DFT results

saddle point for the gas-phase BBr3 + (CH3)2NNH2 → BBr2NHN(CH3)2 + HBr protonolysis reaction, via the spin-singlet route / ωB97X-D3(BJ) / H-Br distance (forming bond): 1.84 Å / H-Br Mayer bond order (forming bond): 0.48
the transition state of the gas-phase protolysis SiH3Br + H2 → SiH4 + HBr, singlet path / ωB97X-D3(BJ) / H-Br distance (forming bond): 1.90 Å / H-Br Mayer bond order (forming bond): 0.25
the transition state of the gas-phase protolysis MoO2(OH)Br + H2O → MoO2(OH)2 + HBr, singlet path / ωB97X-D3(BJ) / H-Br distance (forming bond): 1.62 Å / H-Br Mayer bond order (forming bond): 0.62
saddle point for the gas-phase W(OH)2Br3 + H2O → W(OH)3Br2 + HBr protonolysis reaction, doublet reaction channel / ωB97X-D3(BJ) / H-Br distance (forming bond): 1.56 Å / H-Br Mayer bond order (forming bond): 0.72